Sr₂LuBiO₆ (C2/m, monoclinic), -1.6% isotropic strain within the (010) plane; DFT (PBEsol); mean electron effective mass 0.46 m_e
CaSnF₆ (Fm3̄m, cubic); OFR2; volume 18.6 Å³/atom
CdSiO₃ (R3̄c, rhombohedral), using the ZnSiO₃ cell parameters; DFT (PBEsol); bulk modulus 361 GPa
MgZnTe₂ (Pmn2₁, orthorhombic), under uniaxial strain of +2% in the [100] direction; hybrid DFT (HSE06); calculated band gap 2.52 eV